compound & symmetry & system & functional & remark & volume change on inserting one Ga atom [Å3] \\
\hline
MgZr$_4$N$_5$ & I4/m & gallium at an interstitial site ($\mathrm{Ga_{i}}$) & r²SCAN & with one N atom pushed out of its site & 25.5 \\